{"formula": "gaseous SnF(OH)3", "case": "name: fluorotrihydroxotin", "xc": "binary-encounter-Bethe (BEB) theory on Hartree-Fock orbitals with an ωB97M-V threshold", "remark": "not checked against measurements", "electron-impact ionization rate coefficient (Maxwellian electrons, kT = 2 eV) [m³/s]": 4.4e-17, "electron-impact ionization rate coefficient (Maxwellian electrons, kT = 3 eV) [m³/s]": 6e-16, "electron-impact ionization rate coefficient (Maxwellian electrons, kT = 5 eV) [m³/s]": 5.9e-15, "electron-impact ionization rate coefficient (Maxwellian electrons, kT = 10 eV) [m³/s]": 4.2e-14}
{"formula": "gaseous In(CF3)", "case": "name: (trifluoromethyl)indium", "xc": "binary-encounter-Bethe (BEB) theory on Hartree-Fock orbitals with an ωB97M-V threshold", "remark": "not checked against measurements", "electron-impact ionization rate coefficient (Maxwellian electrons, kT = 2 eV) [m³/s]": 2.8e-16, "electron-impact ionization rate coefficient (Maxwellian electrons, kT = 3 eV) [m³/s]": 1.7e-15, "electron-impact ionization rate coefficient (Maxwellian electrons, kT = 5 eV) [m³/s]": 9.4e-15, "electron-impact ionization rate coefficient (Maxwellian electrons, kT = 10 eV) [m³/s]": 4.7e-14}